Calculated properties

formula	space group	method	result
Cd6 O8 Zr1	Fm-3m	vdW-DF2	polycrystalline longitudinal elastic wave velocity vl 4.751 km/s; transverse elastic wave velocity in the polycrystal 2.352 km/s; elastic-constant Debye temperature TD 316.4 K
Al1 Ba2 O6 V1	Fm-3m	DFT (PBEsol)	bulk modulus B0 177 GPa